DFT results

Ac4Cd4As3PO4 (space group I4mm) by HSE06 -> calculated VBM–CBM gap 1.75 eV
pyrochlore lutetium dititanate (space group Fd-3m) by HSE06 -> calculated VBM–CBM gap 4.30 eV
Mg2ZrRh (space group I4/mmm) by HISS -> calculated VBM–CBM gap 0.00 eV
LaAgOSe (space group P4/nmm), (100) surface, 10.2 Å film by HISS -> calculated VBM–CBM gap 1.91 eV
MnPd2O6 (space group P-31m), 2D sheet, N = 2 layers by r²SCAN -> calculated VBM–CBM gap 1.40 eV
PtAu(100) surface (space group Cmmm), d_slab = 8.3 Å by HSEsol -> calculated VBM–CBM gap 0.00 eV [measured: bulk Au0.5Pt0.5 (alloy): band gap 0 eV (metallic, no gap)]
InAt3 (space group C2/m), sheet, 1 layer by HSE06+D3 -> calculated VBM–CBM gap 2.24 eV
zirconium(IV) telluride (ZrTe2) (space group R-3m) by HSEsol+SOC -> calculated VBM–CBM gap 0.00 eV
LaScAl2 (space group P4/mmm), (110) surface, 5.0 Å film by HSE06 -> calculated VBM–CBM gap 0.00 eV
Sc2InAlN4(110) surface (space group P4mm), d_slab = 4.5 Å by HISS -> calculated VBM–CBM gap 2.82 eV
La3Cr2N6(101) surface (space group I4/mmm), d_slab = 3.7 Å by HISS -> calculated VBM–CBM gap 0.00 eV
NbWPd2Si2(010) surface (space group P2_1/m), d_slab = 3.7 Å by HSE06 -> calculated VBM–CBM gap 0.00 eV